Computed values

Fe2Pt2Ni3 [I4/mmm] was studied in GGA-PBEsol, where its magnetization M equals 1.17 μB/atom. zinc-blende CdSe [F-43m] (+0.75% biaxial strain in the (111) plane) was studied in Stillinger-Weber (force field), where its strain energy per atom equals 1.092 meV atom⁻¹ and its half-trace of the in-plane stress tensor (compression negative) equals 0.834 GPa. rhombohedral silver gallium ditelluride [R3m, rhombohedral] was studied in rev-vdW-DF2, where its average DOS within approximately ±0.2 eV of the Fermi level equals 0.587 states/eV per atom and its Fermi velocity averaged over the Fermi surface equals 6.231 10⁵ m/s. Within r²SCAN, HgCePd [P-62m] is found to have an average DOS within approximately ±0.2 eV of the Fermi level of 1.302 states/eV per atom, a spin polarisation in the vicinity of the Fermi level of 42.08 % and a maximum spin magnetic moment on a single atom of 0.861 Bohr magnetons. Within GGA-PBEsol, tetragonal HfSnO4 [P-4m2, tetragonal] is found to have an E_f of -2.64 eV/atom. rhombohedral Be3ZnSSe3 [R3m, rhombohedral] was studied in GGA-PBE, where its min. optical phonon freq. at Γ (imag. as negative) equals 108.5 cm⁻¹, its average electronic part of the relative permittivity equals 6.090, its polarization-averaged long-wavelength refractive index equals 2.468 and its extraordinary minus ordinary refractive index equals -0.010. Within PBE+D3(BJ), hexagonal MoTaS2Se2 [P-6m2, hexagonal] (on the lattice of MoReS2Se2) is found to have a mean nearest-neighbor separation of 2.480 Å and a mean distance d_avg of the 6 nearest atoms from the Ta site of 2.561 Å. Sr2NbTiO6 [P4/mmm] (+1% biaxial strain in the (001) plane) was studied in PET-OMat-S (machine-learned potential), where its mean atomic volume equals 13.2 Å³/atom.